{"formula": "zinc-blende ZnSe", "case": "Pb_Zn, lowest-energy structure taken separately for each charge", "xc": "HSE06", "remark": "not checked against measurements", "CTL (+1/0) referenced to the valence band edge, cell volume changed hydrostatically by -1.5% [eV]": 0.904, "CTL (+1/0) referenced to the valence band edge, cell volume changed hydrostatically by +1.5% [eV]": 0.878, "CTL (+1/0) referenced to the valence band edge, -2% in-plane biaxial strain on (001) [eV]": 0.842, "CTL (+1/0) referenced to the valence band edge, +2% in-plane biaxial strain on (001) [eV]": 0.776, "(+1/0) charge transition level above the VBM at -1% strain under uniaxial stress along [110] [eV]": 0.848, "(+1/0) charge transition level above the VBM at +1% strain under uniaxial stress along [110] [eV]": 0.860}
{"formula": "monoclinic HfO2", "sg": "P21/c", "case": "In on Hf's site next to interstitial Li, in its lowest form at each charge", "xc": "HSE06", "remark": "the supercell may bias an open shell's anisotropy; not checked against measurements", "CTL (+1/0) referenced to the valence band edge, cell volume changed hydrostatically by -1.5% [eV]": 0.307, "CTL (+1/0) referenced to the valence band edge, cell volume changed hydrostatically by +1.5% [eV]": 0.348, "CTL (+1/0) referenced to the valence band edge, -2% in-plane biaxial strain on (001) [eV]": 0.337, "CTL (+1/0) referenced to the valence band edge, +2% in-plane biaxial strain on (001) [eV]": 0.385, "(+1/0) charge transition level above the VBM at -1% strain under uniaxial stress along [100] [eV]": 0.321, "(+1/0) charge transition level above the VBM at +1% strain under uniaxial stress along [100] [eV]": 0.332}
{"formula": "ZB GaAs", "case": "Fe_i, lowest-energy structure taken separately for each charge", "xc": "HSE06", "CTL (+2/+1) referenced to the valence band edge, cell volume changed hydrostatically by -1.5% [eV]": 0.147, "CTL (+2/+1) referenced to the valence band edge, cell volume changed hydrostatically by +1.5% [eV]": 0.255, "defect level (+2/+1) above Ev with -2% biaxial strain in the (001) plane, in the energetically preferred orientation [eV]": 0.040, "defect level (+2/+1) above Ev with +2% biaxial strain in the (001) plane, in the energetically preferred orientation [eV]": 0.138, "(+2/+1) charge transition level above the VBM at -1% strain under uniaxial stress along [110], most favorable defect orientation [eV]": 0.121, "(+2/+1) charge transition level above the VBM at +1% strain under uniaxial stress along [110], most favorable defect orientation [eV]": 0.186}
{"formula": "cubic In2O3", "case": "F_O–Zn_In, lowest-energy structure taken separately for each charge", "xc": "HSE06", "remark": "the supercell may bias an open shell's anisotropy; not checked against measurements", "CTL (+1/0) referenced to the valence band edge, cell volume changed hydrostatically by -1.5% [eV]": 0.508, "CTL (+1/0) referenced to the valence band edge, cell volume changed hydrostatically by +1.5% [eV]": 0.504, "defect level (+1/0) above Ev with -2% biaxial strain in the (001) plane, in the energetically preferred orientation [eV]": 0.566, "defect level (+1/0) above Ev with +2% biaxial strain in the (001) plane, in the energetically preferred orientation [eV]": 0.537, "(+1/0) charge transition level above the VBM at -1% strain under uniaxial stress along [110], most favorable defect orientation [eV]": 0.542, "(+1/0) charge transition level above the VBM at +1% strain under uniaxial stress along [110], most favorable defect orientation [eV]": 0.515}
{"formula": "HfZrO4", "sg": "Pc", "case": "La on Zr's site next to Y on Zr's site, an ordered alloy, in its lowest form at each charge", "xc": "HSE06", "remark": "the pair may not be bound; its two charges lie on unlike sites or axes; not checked against measurements", "CTL (0/-2) referenced to the valence band edge, cell volume changed hydrostatically by -1.5% [eV]": 1.110, "CTL (0/-2) referenced to the valence band edge, cell volume changed hydrostatically by +1.5% [eV]": 1.071, "CTL (0/-2) referenced to the valence band edge, -2% in-plane biaxial strain on (001) [eV]": 1.131, "CTL (0/-2) referenced to the valence band edge, +2% in-plane biaxial strain on (001) [eV]": 1.062, "(0/-2) charge transition level above the VBM at -1% strain under uniaxial stress along [100] [eV]": 1.107, "(0/-2) charge transition level above the VBM at +1% strain under uniaxial stress along [100] [eV]": 1.068}
{"formula": "bixbyite Y2O3", "case": "Sc_Y, lowest-energy structure taken separately for each charge", "xc": "HSE06", "remark": "the supercell may bias an open shell's anisotropy; not checked against measurements", "CTL (0/-1) referenced to the valence band edge, cell volume changed hydrostatically by -1.5% [eV]": 5.488, "CTL (0/-1) referenced to the valence band edge, cell volume changed hydrostatically by +1.5% [eV]": 5.394, "defect level (0/-1) above Ev with -2% biaxial strain in the (001) plane, in the energetically preferred orientation [eV]": 5.479, "defect level (0/-1) above Ev with +2% biaxial strain in the (001) plane, in the energetically preferred orientation [eV]": 5.327, "(0/-1) charge transition level above the VBM at -1% strain under uniaxial stress along [110], most favorable defect orientation [eV]": 5.438, "(0/-1) charge transition level above the VBM at +1% strain under uniaxial stress along [110], most favorable defect orientation [eV]": 5.409}
{"formula": "monoclinic ZrO2", "sg": "P2_1/c", "case": "Mg_Zr–N_O, lowest-energy structure taken separately for each charge", "xc": "HSE06", "remark": "the supercell may bias an open shell's anisotropy; its two charges lie on unlike sites or axes; not checked against measurements", "CTL (+1/0) referenced to the valence band edge, cell volume changed hydrostatically by -1.5% [eV]": 2.356, "CTL (+1/0) referenced to the valence band edge, cell volume changed hydrostatically by +1.5% [eV]": 2.447, "CTL (+1/0) referenced to the valence band edge, +2% in-plane biaxial strain on (001) [eV]": 2.625, "(+1/0) charge transition level above the VBM at -1% strain under uniaxial stress along [100] [eV]": 2.353, "(+1/0) charge transition level above the VBM at +1% strain under uniaxial stress along [100] [eV]": 2.436}
{"formula": "ZnTe", "sg": "F-43m", "case": "Bi_Zn, lowest-energy structure taken separately for each charge", "xc": "HSE06", "remark": "not checked against measurements", "CTL (+1/0) referenced to the valence band edge, cell volume changed hydrostatically by -1.5% [eV]": 1.546, "CTL (+1/0) referenced to the valence band edge, cell volume changed hydrostatically by +1.5% [eV]": 1.583, "defect level (+1/0) above Ev with -2% biaxial strain in the (001) plane, in the energetically preferred orientation [eV]": 1.472, "defect level (+1/0) above Ev with +2% biaxial strain in the (001) plane, in the energetically preferred orientation [eV]": 1.480, "(+1/0) charge transition level above the VBM at -1% strain under uniaxial stress along [110], most favorable defect orientation [eV]": 1.503, "(+1/0) charge transition level above the VBM at +1% strain under uniaxial stress along [110], most favorable defect orientation [eV]": 1.539}
{"formula": "sapphire (Al2O3)", "case": "Si_Al–Zr_Al, lowest-energy structure taken separately for each charge", "xc": "HSE06", "remark": "not checked against measurements", "CTL (0/-2) referenced to the valence band edge, cell volume changed hydrostatically by -1.5% [eV]": 7.489, "CTL (0/-2) referenced to the valence band edge, cell volume changed hydrostatically by +1.5% [eV]": 7.250, "CTL (0/-2) referenced to the valence band edge, -2% in-plane biaxial strain on (001) [eV]": 7.734, "CTL (0/-2) referenced to the valence band edge, +2% in-plane biaxial strain on (001) [eV]": 6.798, "(0/-2) charge transition level above the VBM at -1% strain under uniaxial stress along [100], most favorable defect orientation [eV]": 7.431, "(0/-2) charge transition level above the VBM at +1% strain under uniaxial stress along [100], most favorable defect orientation [eV]": 7.266}
{"formula": "Si2N2O", "sg": "Cmc21", "case": "C on N's site next to P on Si's site, in its lowest form at each charge", "xc": "HSE06", "remark": "the supercell may bias an open shell's anisotropy; its two charges lie on unlike sites or axes; not checked against measurements", "CTL (+1/0) referenced to the valence band edge, cell volume changed hydrostatically by -1.5% [eV]": 1.423, "CTL (+1/0) referenced to the valence band edge, cell volume changed hydrostatically by +1.5% [eV]": 1.390, "CTL (+1/0) referenced to the valence band edge, -2% in-plane biaxial strain on (001) [eV]": 1.499, "CTL (+1/0) referenced to the valence band edge, +2% in-plane biaxial strain on (001) [eV]": 1.388, "(+1/0) charge transition level above the VBM at -1% strain under uniaxial stress along [100] [eV]": 1.427, "(+1/0) charge transition level above the VBM at +1% strain under uniaxial stress along [100] [eV]": 1.377}
{"formula": "zircon (ZrSiO4)", "case": "Al_Si–Vac_O, lowest-energy structure taken separately for each charge", "xc": "HSE06", "remark": "the supercell may bias an open shell's anisotropy; not checked against measurements", "CTL (+1/0) referenced to the valence band edge, cell volume changed hydrostatically by -1.5% [eV]": 3.907, "CTL (+1/0) referenced to the valence band edge, cell volume changed hydrostatically by +1.5% [eV]": 3.979, "CTL (+1/0) referenced to the valence band edge, -2% in-plane biaxial strain on (001) [eV]": 3.846, "CTL (+1/0) referenced to the valence band edge, +2% in-plane biaxial strain on (001) [eV]": 4.022, "(+1/0) charge transition level above the VBM at -1% strain under uniaxial stress along [100], most favorable defect orientation [eV]": 3.988, "(+1/0) charge transition level above the VBM at +1% strain under uniaxial stress along [100], most favorable defect orientation [eV]": 4.032}
{"formula": "4H-SiC", "case": "Ga_Si–O_C, lowest-energy structure taken separately for each charge", "xc": "HSE06", "remark": "its two charges lie on unlike sites or axes; not checked against measurements", "CTL (+1/0) referenced to the valence band edge, cell volume changed hydrostatically by -1.5% [eV]": 2.755, "CTL (+1/0) referenced to the valence band edge, cell volume changed hydrostatically by +1.5% [eV]": 2.641, "CTL (+1/0) referenced to the valence band edge, +2% in-plane biaxial strain on (001) [eV]": 2.381, "(+1/0) charge transition level above the VBM at -1% strain under uniaxial stress along [100], most favorable defect orientation [eV]": 2.633, "(+1/0) charge transition level above the VBM at +1% strain under uniaxial stress along [100], most favorable defect orientation [eV]": 2.575}
{"formula": "MgO", "sg": "Fm-3m", "case": "Al on Mg's site next to a vacancy of Mg, in its lowest form at each charge", "xc": "HSE06", "remark": "the supercell may bias an open shell's anisotropy; not checked against measurements", "CTL (+1/0) referenced to the valence band edge, cell volume changed hydrostatically by -1.5% [eV]": 0.434, "CTL (+1/0) referenced to the valence band edge, cell volume changed hydrostatically by +1.5% [eV]": 0.454, "defect level (+1/0) above Ev with -2% biaxial strain in the (001) plane, in the energetically preferred orientation [eV]": 0.392, "defect level (+1/0) above Ev with +2% biaxial strain in the (001) plane, in the energetically preferred orientation [eV]": 0.462, "(+1/0) charge transition level above the VBM at -1% strain under uniaxial stress along [110], most favorable defect orientation [eV]": 0.410, "(+1/0) charge transition level above the VBM at +1% strain under uniaxial stress along [110], most favorable defect orientation [eV]": 0.410}
{"formula": "w-AlN", "case": "Si_Al–Zn_Al, lowest-energy structure taken separately for each charge", "xc": "HSE06", "remark": "not checked against measurements", "CTL (+1/0) referenced to the valence band edge, cell volume changed hydrostatically by -1.5% [eV]": 0.433, "CTL (+1/0) referenced to the valence band edge, cell volume changed hydrostatically by +1.5% [eV]": 0.446, "CTL (+1/0) referenced to the valence band edge, -2% in-plane biaxial strain on (001) [eV]": 0.480, "CTL (+1/0) referenced to the valence band edge, +2% in-plane biaxial strain on (001) [eV]": 0.368, "(+1/0) charge transition level above the VBM at -1% strain under uniaxial stress along [100], most favorable defect orientation [eV]": 0.452, "(+1/0) charge transition level above the VBM at +1% strain under uniaxial stress along [100], most favorable defect orientation [eV]": 0.423}
{"formula": "Si-I", "case": "S_Si–O_i, lowest-energy structure taken separately for each charge", "xc": "HSE06", "CTL (+1/0) referenced to the valence band edge, cell volume changed hydrostatically by -1.5% [eV]": 0.703, "CTL (+1/0) referenced to the valence band edge, cell volume changed hydrostatically by +1.5% [eV]": 0.873, "defect level (+1/0) above Ev with +2% biaxial strain in the (001) plane, in the energetically preferred orientation [eV]": 0.633, "(+1/0) charge transition level above the VBM at -1% strain under uniaxial stress along [110], most favorable defect orientation [eV]": 0.638, "(+1/0) charge transition level above the VBM at +1% strain under uniaxial stress along [110], most favorable defect orientation [eV]": 0.813}
{"formula": "rutile SnO2", "sg": "P42/mnm", "case": "Sb on Sn's site next to a vacancy of Sn, in its lowest form at each charge", "xc": "HSE06", "remark": "the supercell may bias an open shell's anisotropy; not checked against measurements", "CTL (-2/-3) referenced to the valence band edge, cell volume changed hydrostatically by -1.5% [eV]": 2.140, "CTL (-2/-3) referenced to the valence band edge, cell volume changed hydrostatically by +1.5% [eV]": 2.096, "CTL (-2/-3) referenced to the valence band edge, -2% in-plane biaxial strain on (001) [eV]": 2.146, "CTL (-2/-3) referenced to the valence band edge, +2% in-plane biaxial strain on (001) [eV]": 2.104, "(-2/-3) charge transition level above the VBM at -1% strain under uniaxial stress along [100], most favorable defect orientation [eV]": 2.131, "(-2/-3) charge transition level above the VBM at +1% strain under uniaxial stress along [100], most favorable defect orientation [eV]": 2.126}
{"formula": "zinc-blende InP", "sg": "F-43m", "case": "Mo on In's site, in its lowest form at each charge", "xc": "HSE06", "remark": "the spin is unsure; a doubtful electronic state", "CTL (+1/0) referenced to the valence band edge, cell volume changed hydrostatically by -1.5% [eV]": 1.024, "CTL (+1/0) referenced to the valence band edge, cell volume changed hydrostatically by +1.5% [eV]": 1.059, "CTL (+1/0) referenced to the valence band edge, -2% in-plane biaxial strain on (001) [eV]": 0.931, "CTL (+1/0) referenced to the valence band edge, +2% in-plane biaxial strain on (001) [eV]": 0.929, "(+1/0) charge transition level above the VBM at -1% strain under uniaxial stress along [110] [eV]": 0.981, "(+1/0) charge transition level above the VBM at +1% strain under uniaxial stress along [110] [eV]": 1.020}
{"formula": "BN", "sg": "F-43m", "case": "C on B's site next to C on B's site, in its lowest form at each charge", "xc": "HSE06", "remark": "the pair may not be bound; not checked against measurements", "CTL (+2/+1) referenced to the valence band edge, cell volume changed hydrostatically by -1.5% [eV]": 4.069, "CTL (+2/+1) referenced to the valence band edge, cell volume changed hydrostatically by +1.5% [eV]": 3.930, "defect level (+2/+1) above Ev with -2% biaxial strain in the (001) plane, in the energetically preferred orientation [eV]": 4.017, "defect level (+2/+1) above Ev with +2% biaxial strain in the (001) plane, in the energetically preferred orientation [eV]": 3.619, "(+2/+1) charge transition level above the VBM at -1% strain under uniaxial stress along [110], most favorable defect orientation [eV]": 3.915, "(+2/+1) charge transition level above the VBM at +1% strain under uniaxial stress along [110], most favorable defect orientation [eV]": 3.821}
{"formula": "α-quartz SiO2", "sg": "P3_221", "case": "Hf_Si–Cu_i, lowest-energy structure taken separately for each charge", "xc": "HSE06", "remark": "the supercell may bias an open shell's anisotropy; not checked against measurements", "CTL (+2/+1) referenced to the valence band edge, cell volume changed hydrostatically by -1.5% [eV]": 1.448, "CTL (+2/+1) referenced to the valence band edge, cell volume changed hydrostatically by +1.5% [eV]": 1.359, "CTL (+2/+1) referenced to the valence band edge, -2% in-plane biaxial strain on (001) [eV]": 1.469, "CTL (+2/+1) referenced to the valence band edge, +2% in-plane biaxial strain on (001) [eV]": 1.320, "(+2/+1) charge transition level above the VBM at -1% strain under uniaxial stress along [100], most favorable defect orientation [eV]": 1.428, "(+2/+1) charge transition level above the VBM at +1% strain under uniaxial stress along [100], most favorable defect orientation [eV]": 1.418}
{"formula": "wurtzite GaN", "case": "Zn_Ga–F_i, lowest-energy structure taken separately for each charge", "xc": "HSE06", "remark": "the pair may not be bound; not checked against measurements", "CTL (-1/-2) referenced to the valence band edge, cell volume changed hydrostatically by -1.5% [eV]": 1.437, "CTL (-1/-2) referenced to the valence band edge, cell volume changed hydrostatically by +1.5% [eV]": 1.466, "CTL (-1/-2) referenced to the valence band edge, -2% in-plane biaxial strain on (001) [eV]": 1.496, "(-1/-2) charge transition level above the VBM at -1% strain under uniaxial stress along [100], most favorable defect orientation [eV]": 1.422, "(-1/-2) charge transition level above the VBM at +1% strain under uniaxial stress along [100], most favorable defect orientation [eV]": 1.408}